Q: What does N12 give for MgMnAu₃Sn (space group R3m) (remark: not the ground state; doubtful: the cell and its end members may not have kept one structure)?
A: The energy of mixing from MgMn4Sn and MgAu4Sn in the F-43m structure is 62.77 meV/atom.

Task: estimate the SevenNet-0 (machine-learned potential) result for MgMn₂Au₂Sn (space group Imm2) (remark: not the ground state; doubtful: the cell and its end members may not have kept one structure).
Answer: energy of mixing from MgMn4Sn and MgAu4Sn in the F-43m structure -14.60 meV/atom